First-principles data

crystal; space group; functional; result
tetragonal AgPdMg4; No. 123; r2SCAN meta-GGA; formation energy per atom -0.33 eV/atom
trigonal Bi2Zr3HfAs2; No. 156; r2SCAN meta-GGA; DOS at E_F 0.27 per eV per atom
tetragonal Pd2CaGe2; No. 139; r2SCAN meta-GGA; "CIELAB lightness L* 78; a* value 1; yellowness (b*) 19; chroma C* 19"
monoclinic In2TbPmTe4; No. 10; r2SCAN+rVV10; "centre of gravity of the occupied Te 5s states with respect to the Fermi energy -11.89 eV; n(Te 5p) per atom summed over filled states 4.5; centre of gravity of the occupied Te 5p states with respect to the Fermi energy -3.44 eV"